DFT results

| Formula | Symmetry | Case | Functional | Remark | Lowest ω_opt(Γ) (< 0 if imaginary) [cm⁻¹] |
|---|---|---|---|---|---|
| TaW6Al | R-3m | - | PET-OMat-S (machine-learned potential) | - | 100.9 |
| MnRuGe | P63/mmc | - | r2SCAN meta-GGA | doubtful | -73.25 |
| Pt5Ag3 | Amm2 | - | EAM (force field) | - | 68.38 |
| Ti2CoRuGe2 | Pmc21 | - | PET-OMat-S (machine-learned potential) | - | 69.13 |
| Pt2Al3 | P-3m1 | +2.4% uniaxial strain along [0001], other dimensions held | DFT (PBEsol) | - | 104.5 |
| Ba2GaSbO6 | Fm-3m | - | PET-MAD-S 1.6 (machine-learned potential) | - | 132.4 |
| Ru7Ni | Fm-3m | - | DFT (PBEsol) | - | 101.1 |
| C16H8N2 | P-1 | - | HSE06+D3(BJ) | doubtful: the cell isn't fully relaxed | 45.44 |
| AlNb2Mo | P4/mmm | - | PET-OMat-S (machine-learned potential) | - | 137.6 |
| HfTi3C2N2 | Pmmm | - | DFT (PBEsol) | - | 174.5 |
| ZrPt6Ag | P4/mmm | - | EAM (force field) | - | 57.08 |
| Cd5HgSe3Te3 | P3m1 | - | Stillinger-Weber (force field) | - | 25.91 |
| InAl3NSb3 | R3m | - | SevenNet-l3i5 (machine-learned potential) | - | 36.73 |
| NaPbMnH6 | F-43m | - | BEEF-vdW | - | 42.16 |
| Ti2Ni4ZnAl | P-3m1 | - | DFT (PBEsol) | - | 95.82 |
| CoCu3Al4 | P4/mmm | - | MACE-MPA-0 (machine-learned potential) | - | 88.97 |